{"formula": "Ru(0001) surface with a 1/4 ML p(2×2) oxygen adlayer in hcp hollow sites", "case": "surface O atom (bonded to 3 Ru, and to Ru of the adsorbate; 0.1 Å above the adsorbate-free surface's top heavy atom) beside reacted (benzene)(1,3-cyclohexadiene)ruthenium (split into C6H8Ru (on O and Ru) and C6H6 (with no bond to the surface)), at a coverage of 0.99/nm²", "xc": "r2SCAN+rVV10", "remark": "other products may be lower", "minimum bond distance r_min(O–Ru) [Å]": 2.03, "largest bond length d(O–Ru) [Å]": 2.16, "length of the O-Ru bond to the adsorbed species [Å]": 2.10}